Crystal, Space group, Case, Functional, Electron-phonon resistivity at 300 K [μΩ-cm]
Li2PdAl, F-43m, on the lattice of Li2AgAl, DFT-PBEsol, 9.1
AgZn5, P-62m, -, DFT-r2SCAN, 6.0